Calculated properties

Q: What does r2SCAN+rVV10 give for rhombohedral SiBO3F in R3?
A: The net magnetic moment is 0.00 μB/atom.